According to r²SCAN+rVV10, I4/mcm TiSb2(110) on Fm-3m GeTe(100) (remark: this method failed a lab check: work of separation) has a work of separation of 1.35 J/m².